Calculated properties

harmonic phonons (r2SCAN+rVV10, with PBEsol's Born charges) gives Cl8GdH32LiN16Zn2 (space group P2/m) a lowest Γ-point optical phonon frequency (r2SCAN, negative if imaginary) of -64 cm-1, a largest vibrational wavenumber at the Brillouin-zone centre (r2SCAN, LO shift omitted) of 3508 cm-1, a r2SCAN frequency of the softest cell-doubling mode (imaginary shown as negative) of -71 cm-1, a r²SCAN minimum phonon frequency (negative if imaginary, otherwise set to 0) of -71 cm-1 and a r²SCAN maximum phonon frequency ω_max of 3509 cm-1.
r2SCAN, harmonic predicts that BiK2O6Pa (space group P4/mmm) has a lowest Γ-point optical phonon frequency (r2SCAN, negative if imaginary) of 62 cm-1, a largest vibrational wavenumber at the Brillouin-zone centre (r2SCAN, LO shift omitted) of 706 cm-1, a r2SCAN frequency of the softest cell-doubling mode (imaginary shown as negative) of -33 cm-1, a r²SCAN minimum phonon frequency (negative if imaginary, otherwise set to 0) of -33 cm-1 and a r²SCAN maximum phonon frequency ω_max of 800 cm-1.
r2SCAN+rVV10, harmonic predicts that CsHf4N10RbZr4 (space group P2/m) has a lowest Γ-point optical phonon frequency (r2SCAN, negative if imaginary) of 53 cm-1, a largest vibrational wavenumber at the Brillouin-zone centre (r2SCAN, LO shift omitted) of 651 cm-1, a r2SCAN frequency of the softest cell-doubling mode (imaginary shown as negative) of 24 cm-1, a r²SCAN minimum phonon frequency (negative if imaginary, otherwise set to 0) of 0 cm-1, a r²SCAN maximum phonon frequency ω_max of 664 cm-1 and a r2SCAN phonon frequency averaged over all modes of 322 cm-1.
r2SCAN+rVV10, harmonic predicts that S4TaZr (space group Pmc21) has a lowest Γ-point optical phonon frequency (r2SCAN, negative if imaginary) of 22 cm-1, a largest vibrational wavenumber at the Brillouin-zone centre (r2SCAN, LO shift omitted) of 375 cm-1, a r2SCAN frequency of the softest cell-doubling mode (imaginary shown as negative) of 15 cm-1, a r²SCAN minimum phonon frequency (negative if imaginary, otherwise set to 0) of 0 cm-1, a r²SCAN maximum phonon frequency ω_max of 375 cm-1 and a r2SCAN phonon frequency averaged over all modes of 225 cm-1.
r2SCAN, harmonic gives AlMgRe2 (space group P4mm) a lowest Γ-point optical phonon frequency (r2SCAN, negative if imaginary) of 191 cm-1, a largest vibrational wavenumber at the Brillouin-zone centre (r2SCAN, LO shift omitted) of 369 cm-1, a r2SCAN frequency of the softest cell-doubling mode (imaginary shown as negative) of 65 cm-1, a r²SCAN minimum phonon frequency (negative if imaginary, otherwise set to 0) of 0 cm-1, a r²SCAN maximum phonon frequency ω_max of 395 cm-1 and a r2SCAN phonon frequency averaged over all modes of 228 cm-1.
r2SCAN+rVV10, harmonic predicts that ClPtSe (space group Pmmn) has a lowest Γ-point optical phonon frequency (r2SCAN, negative if imaginary) of 72 cm-1, a largest vibrational wavenumber at the Brillouin-zone centre (r2SCAN, LO shift omitted) of 278 cm-1, a r2SCAN frequency of the softest cell-doubling mode (imaginary shown as negative) of -62 cm-1, a r²SCAN minimum phonon frequency (negative if imaginary, otherwise set to 0) of -62 cm-1 and a r²SCAN maximum phonon frequency ω_max of 281 cm-1.